Calculated properties

1. polar orthorhombic (Pca21) Hf0.5Zr0.5O2 with Ba on 3.12% of the cation sites and compensating vacancies on 1.56% of the O sites, clamped to the polar phase's (001) plane at +1% biaxial strain, in its own lowest orientation, one quasi-random Zr16Hf15BaO63 cell: HSE06 on r²SCAN+rVV10 geometries (remark: not checked against measurements) energy relative to the polar Pca21 film -4.1 meV per formula unit
2. polar orthorhombic (Pca21) Hf0.5Zr0.5O2 with Sr on 3.12% of the cation sites and Ta on 6.25% of the cation sites, stress-free, one quasi-random Zr15Hf14Ta2SrO64 cell: r²SCAN+rVV10 effective coordination number of Sr 6.9, mean bond length of Sr 2.383 Å, effective coordination number of O 3.3, mean bond length of O 2.132 Å
3. α-cristobalite SiO2(101) slab bearing 4.9 single silanols (≡Si-OH) per square nanometer of surface, band of the Si-O stretch of O bonded to Al and Si (mixed with the bend of OH bonded to Al and Si; one mode per cell) at the reacting site after the step O-SiMe3* + AlMe2(OiPr) → O-AlMe(OiPr)* + SiMe4 (earlier: SiMe3(NMe2) binds at O-H and loses NMe2 as HNMe2), 1.6 nm² cell: PBEsol (remark: not checked against measurements; the product may have lower forms) infrared intensity (per cell, field normal to the surface) 73 km/mol
4. clean NiSi(010) surface (indexed in Pnma with b as the shortest axis), C atom (in C6H7; bonded to 3 H and C) of reacted Pt(MeCp)Me3 (split into C2H6Pt (on Ni and Si), C6H7 (on Ni and Si) and CH3 (on Si)), coverage 0.89 per nm²: r²SCAN ΔSCF on r²SCAN+rVV10 geometries (remark: not checked against measurements; the thin slab distorts; the surface is metastable, as it has a lower form; other products may be lower) core-level C 1s binding-energy shift (relative to C bonded to 3 H and C in gaseous Pt(MeCp)Me3, after adding the adsorbate-free surface's work function) -1.14 eV, initial-state part of the C 1s shift (relative to C bonded to 3 H and C in gaseous Pt(MeCp)Me3, after adding the adsorbate-free surface's work function) 0.74 eV, final-state (screening) part of the C 1s shift (relative to C bonded to 3 H and C in gaseous Pt(MeCp)Me3, after adding the adsorbate-free surface's work function) -1.88 eV
5. otherwise H-covered Si(110), reaction Ga(CH3)2* + H* → GaCH3* + CH4(g) (elimination from an adsorbed fragment; the group's CH3 leaves with the other site's H, and its Ga atom bonds to that site) at two bonded surface atoms (Si-Ga(CH3)2 and Si-H), 1.25 nm² cell: r²SCAN+rVV10 length of the new Ga-Si bond in the product 2.39 Å
6. Pd atom occupying an Ti site in amorphous Ti47N33O20, mean over sites: r2SCAN (remark: not checked against measurements; a learned potential made the glass; only 2 sites gave a value; sites were chosen for an easy hop of the host's atom) binding energy to a neighbouring Ti vacancy (positive if they attract) -0.47 eV, activation energy of the vacancy hop relative to Ti's own (barrier difference less binding) -0.18 eV
7. Ga vacancy with added 2 H near the interface of Al2O3 on GaN(0001), 0.8 Å into the GaN from interface 1, the Ga face, (0001), of GaN against Al2O3: r2SCAN (remark: one site in one model; this method missed its lab check) N-H bond length (charge state -1) 1.025 Å, harmonic N-H stretch wavenumber (charge state -1) 3348 cm-1, anharmonic N-H stretch wavenumber (charge state -1) 3173 cm-1, harmonic N-D stretch wavenumber (charge state -1) 2447 cm-1, anharmonic N-D stretch wavenumber (charge state -1) 2353 cm-1
8. rutile (TiO2), Re_Ti defect, net spin 3 μB at charge 0 and 4 μB at charge -1: HISS (remark: the spin is unsure; depends on the cell's size; this method missed its lab check) transition level above valence band (0/-1) 3.40 eV, transition level below conduction band (0/-1) 0.76 eV
9. amorphous In-Ga-Zn oxide (In:Ga:Zn = 3:2:1), Ga atom (bonded to 5 O at 1.85 to 2.07 Å), defect-free, quenched sample 5: r²SCAN with semicore states (remark: such values missed their lab check; a learned potential made the glass) quadrupole coupling C_Q of ⁷¹Ga 21.5 MHz
10. gaseous SbEt, name: ethylantimony: G0W0@ωB97X-D3(BJ)//ωB97X-D3(BJ) (remark: not checked against measurements) binding energy of occupied level 1 (counted from the highest, with levels of like energy grouped) 8.2 eV, binding energy of occupied level 2 (counted from the highest, with levels of like energy grouped) 9.5 eV, binding energy of occupied level 3 (counted from the highest, with levels of like energy grouped) 10.0 eV, binding energy of occupied level 4 (counted from the highest, with levels of like energy grouped) 12.9 eV, binding energy of occupied level 5 (counted from the highest, with levels of like energy grouped) 13.2 eV, binding energy of occupied level 6 (counted from the highest, with levels of like energy grouped) 14.1 eV
11. the sublimation In2(C4H11OSi)2(CH2SiMe3)4(s) → In2(C4H11OSi)2(CH2SiMe3)4(g) (C4H11OSi has SMILES C[Si](C)(C)C[O-], CH2SiMe3 has SMILES C[Si](C)(C)[CH2-]), molecular crystal, space group P-1, 2 formula units per primitive cell, hypothetical packing copied from the Ga analogue: r²SCAN-D4//rev-vdW-DF2 (remark: the same calculation in rev-vdW-DF2 missed its lab check on differences between like compounds) static sublimation energy (no vibrations) 143.6 kJ/mol, sublimation enthalpy at 298 K 140.0 kJ/mol, D4 dispersion part of the static sublimation energy 118.0 kJ/mol
12. manganese cluster containing 5 atoms, supported on iridium(111), unreacted with the surface: PBEsol (remark: the same calculation in r2SCAN+rVV10 missed its lab check) energy of the heaped or upright form less the flat-lying form 1.45 eV